DFT results

SrLaAg₂Ga₂ (P3̄m1) | GGA-PBEsol (remark: without LO-TO splitting) | highest-frequency Γ mode without LO–TO splitting: 161 cm-1
ordered In₀.₆Al₀.₄Sb₀.₄As₀.₆ (R3m), -2% uniaxial strain along [1-100] | r2SCAN meta-GGA (remark: without LO-TO splitting) | highest-frequency Γ mode without LO–TO splitting: 360 cm-1
Ba₂IrAgC (P4/mmm) | MACE-MPA-0 (machine-learned potential) (remark: without LO-TO splitting) | highest-frequency Γ mode without LO–TO splitting: 555 cm-1
SnBrI₃ (P2₁) | PET-OMAD-S+D3(BJ) (machine-learned potential) (remark: without LO-TO splitting) | highest-frequency Γ mode without LO–TO splitting: 253 cm-1